Calculated properties

H_i defect in amorphous In-Y oxide, cation ratio In:Y = 5:1, site-averaged by HISS (remark: a learned potential made the glass; leaves out levels buried in the valence band, so may be too shallow) => filled Kohn-Sham defect level of H relative to the conduction band minimum (CBM) in the -1 charge state -2.68 eV
H_i defect in amorphous In-La oxide, cation ratio In:La = 5:1, site-averaged by HISS (remark: a learned potential made the glass; leaves out levels buried in the valence band, so may be too shallow) => filled Kohn-Sham defect level of H relative to the conduction band minimum (CBM) in the -1 charge state -2.73 eV